wakefieldite (yttrium orthovanadate), Pb_V center, 1 in 6 by DFT-r2SCAN (remark: doubtful) -> net spin moment of the cell 1 μB, largest spin moment on one atom 0.155 μB
Pb3SnS4 (space group Amm2), neutral Sn-on-S antisite (next to 5 Pb), 24-atom cell by TASK -> net spin moment of the cell 2 μB, largest spin moment on one atom 0.357 μB
NaHF2 (space group Pnnm), Hg substituting for Na, 1 in 8 by SCAN+rVV10 -> net spin moment of the cell 1 μB, largest spin moment on one atom 0.500 μB
tetragonal SrTiO3 (space group I4/mcm), Y substituting for Sr, 1 in 8 by DFT-PBEsol (remark: doubtful) -> net spin moment of the cell 0.309 μB, largest spin moment on one atom 0.030 μB
rhombohedral La₂TeH₄ (space group R3̄m), P_Te center, 25% P by rev-vdW-DF2+SOC (remark: doubtful: the moment doesn't fit the electron count, so bands are partly filled on this k-mesh) -> net spin moment of the cell 0.847 μB, largest spin moment on one atom 0.224 μB, largest orbital moment on one atom, in size 0.015 μB
monoclinic Cd₄Hg₄S₅Te₃ (space group Pm), Sb_Te center (site 1 of 3), 1 in 6 by DFT-r2SCAN (remark: doubtful: the moment doesn't fit the electron count, so bands are partly filled on this k-mesh) -> net spin moment of the cell 0.667 μB, largest spin moment on one atom 0.170 μB
monoclinic lanthanum scandium thallium selenide LaScTl₂Se₄ (space group P2/m), Cd_Tl center (site 2 of 2), 1 in 8 by DFT-PBEsol (remark: doubtful) -> net spin moment of the cell 0.324 μB, largest spin moment on one atom 0.080 μB
NaScAs2O7 (space group C2), Sn substituting for As, 10% Sn by DFT-PBEsol -> net spin moment of the cell 1 μB, largest spin moment on one atom 0.240 μB
keatite (SiO2) (space group P43212), Ir substituting for Si (site 1 of 2), 1 in 12 by DFT-PBEsol (remark: doubtful: the run may have ended in a false, metastable or unconverged electronic or spin state) -> net spin moment of the cell 1 μB, largest spin moment on one atom 0.460 μB
monoclinic europium phosphate (space group P2₁/c), neutral Vac_O center (site 2 of 4), 24-atom cell by HSE12s -> net spin moment of the cell 26 μB, largest spin moment on one atom 6.585 μB
pyrite platinum pernitride, Cr_Pt center, 1 in 8 by r2SCAN+SOC (remark: doubtful: the moment doesn't fit the electron count, so bands are partly filled on this k-mesh) -> net spin moment of the cell 2.986 μB, largest spin moment on one atom 2.932 μB, largest orbital moment on one atom, in size 0.016 μB
LiTl4F5 (space group I4/m), O substituting for F (2-fold site), 1 in 15 by DFT-r2SCAN (remark: doubtful) -> net spin moment of the cell 1 μB, largest spin moment on one atom 0.312 μB
trigonal zinc hexafluorotitanate (space group P3̄1c), neutral Vac_Zn center, 48-atom cell by DFT-r2SCAN -> net spin moment of the cell 2 μB, largest spin moment on one atom 0.150 μB
hexagonal yttrium fluoroselenide (space group P6̄m2), Zr_Y center, 1 in 8 by DFT-r2SCAN (remark: doubtful) -> net spin moment of the cell 0.926 μB
N-phase sodium niobate, Hg_Na center, 1 in 8 by DFT-PBEsol -> net spin moment of the cell 1 μB, largest spin moment on one atom 0.250 μB
Cd4FeOSe4 (space group I-4), neutral Cd vacancy, 30-atom cell by DFT-HSE06 -> net spin moment of the cell 14 μB, largest spin moment on one atom 3.908 μB
Fr2NaTlF6 (space group Fm-3m), neutral Fr vacancy, 40-atom cell by DFT (LDA) -> net spin moment of the cell 0.999 μB
fergusonite lutetium niobate (space group C2/c), Pd_Lu center, 1 in 4 by DFT-PBEsol -> net spin moment of the cell 1 μB, largest spin moment on one atom 0.523 μB
rhombohedral beta-CuCNS, Ni_Cu center, 1 in 8 by DFT-PBEsol (remark: doubtful: the moment doesn't fit the electron count, so bands are partly filled on this k-mesh) -> net spin moment of the cell 0.776 μB, largest spin moment on one atom 0.442 μB
ilmenite nickel titanate, Ag_Ni center, 1 in 8 by optPBE-vdW (remark: not the ground state) -> net spin moment of the cell 13 μB, largest spin moment on one atom 1.517 μB
TiV2MoO6 (space group R3), Nb substituting for Ti, 1 in 4 by DFT-r2SCAN (remark: doubtful) -> net spin moment of the cell 9.002 μB, largest spin moment on one atom 2.153 μB
monoclinic tantalum tetrachloride (space group C2/m), neutral Vac_Cl center (site 2 of 3), 40-atom cell by r2SCAN+rVV10 -> net spin moment of the cell 1 μB, largest spin moment on one atom 0.122 μB
NaSrRhF6 (space group P312), neutral O interstitial, 27-atom cell by vdW-DF-C09 -> net spin moment of the cell 1.998 μB, largest spin moment on one atom 0.812 μB
orthorhombic cesium gold sulfide CsAuS (space group Cmcm), P_S center, 1 in 8 by r2SCAN+D3(BJ)-ATM -> net spin moment of the cell 1 μB, largest spin moment on one atom 0.366 μB
orthorhombic Ag₂SbBS₄ (space group Pmn2₁), neutral B_S center (site 1 of 3), 32-atom cell by DFT-r2SCAN -> net spin moment of the cell 1 μB, largest spin moment on one atom 0.145 μB
pyrochlore lanthanum stannate, Ta_La center, 1 in 8 by DFT-PBEsol (remark: doubtful: the moment doesn't fit the electron count, so bands are partly filled on this k-mesh) -> net spin moment of the cell 1.012 μB, largest spin moment on one atom 0.282 μB
triclinic ZnIn₃AsSe₄ (space group P1), Hf_In center (site 2 of 3), 1 in 12 by vdW-DF-cx (remark: doubtful: the moment doesn't fit the electron count, so bands are partly filled on this k-mesh) -> net spin moment of the cell 0.816 μB, largest spin moment on one atom 0.360 μB
monoclinic GaAl₂P₂As (space group Cm), neutral Vac_P center (next to 2 Al and 2 Ga), 36-atom cell by DFT-HSE06 (remark: doubtful) -> net spin moment of the cell 0.000 μB, largest spin moment on one atom 0.000 μB
melilite-type Ba₂CuGe₂O₇, F_O center (next to 2 Ge), 1 in 28 by DFT-r2SCAN -> net spin moment of the cell 3 μB, largest spin moment on one atom 0.555 μB
rhombohedral rubidium iridium telluride RbIrTe₂ (space group R3̄m), Ru_Ir center, 1 in 7 by DFT-PBEsol (remark: doubtful) -> net spin moment of the cell 0.205 μB, largest spin moment on one atom 0.067 μB
monoclinic thallium chromium sulfide TlCr₅S₈ (space group C2/m), neutral Vac_Cr center (site 3 of 3), 28-atom cell by SCAN+rVV10 (remark: not the ground state) -> net spin moment of the cell 24 μB, largest spin moment on one atom 2.947 μB
tetragonal intermetallic Co₃Ga₂Al (space group P4/mmm), neutral Nᵢ center, 24-atom cell by DFT-HSE06 -> net spin moment of the cell 8.703 μB, largest spin moment on one atom 1.230 μB